Crystal & Symmetry & Case & Functional & Theoretical band gap [eV] & lab value \\
\hline
C17H22B10 & P-1 & - & SCAN+rVV10 & 2.1 & - \\
stannite Cu2CdGeSe4 & - & -1.5% equibiaxial strain in (100) & PBEsol & 0.0 & unstrained Cu2CdGeSe4 (stannite, I-42m): band gap 1.29 eV (300 K, indirect) \\
W2Co & Cmcm & - & PBEsol & 0.0 & - \\
LiSmS2 & P4/mmm & - & v2-sregTM & 0.0 & - \\
GaIn4As2Sb3 & I-4m2 & - & B1WC & 0.0 & - \\
Y2C3N6 & R-3c & under biaxial strain of +3.6% in the (0001) plane, other dimensions fixed & HSE06 & 5.1 & - \\
Hg3SnSeTe3 & R3m & - & PBEsol & 0.0 & - \\
PdHCl6 & C2/m & - & r2SCAN+D3(BJ) & 0.0 & - \\
MgPb2SnTe3S & Pm & - & PBEsol & 0.2 & - \\
CoAsO4 & C2/m & - & GW (G₀W₀@HSE06) & 4.5 & - \\
Mg2Hg3Zn2Te7 & R3m & - & TASK & 0.9 & - \\
RbCeS2 & R-3m & - & mTASK & 0.9 & - \\
TaNb2VO10 & Cm & - & B3LYP & 2.9 & - \\
Co2AuCuSn4 & P-3m1 & - & HSE06 & 0.0 & - \\
LaAu3O4 & Pm-3n & - & HSE06 & 0.0 & - \\
CaLiBi & P4/nmm & - & HSE06 & 1.4 & - \\